When the elementary step BH2OC(CH3)(CHC(CH3)(O))(ads) → acac(ads) + BH2(ads) on the Ru(10-15) surface (acac: acetylacetonate) is calculated with harmonic transition-state theory on optB88-vdW//rev-vdW-DF2 (remark: the same calculation in rev-vdW-DF2 missed its lab check on barriers), the log10 of the forward rate constant in s⁻¹ (200 °C) is 6.4, the log10 of the forward rate constant in s⁻¹ (300 °C) is 7.7, the log10 of the forward rate constant in s⁻¹ (400 °C) is 8.6, the log10 of the backward rate constant in s⁻¹ (300 °C, per site at unit coverages) is 4.0 and the log10 of the reaction probability per collision from the gas (300 °C) is 0.0. We ran harmonic transition-state theory on RPBE//rev-vdW-DF2 on NBN* → BN* + N* on Mo(321) and found that its log10 of the forward rate constant in s⁻¹ (200 °C) is 3.2, its log10 of the forward rate constant in s⁻¹ (300 °C) is 4.8, its log10 of the forward rate constant in s⁻¹ (400 °C) is 6.0 and its log10 of the backward rate constant in s⁻¹ (300 °C, per site at unit coverages) is 3.8.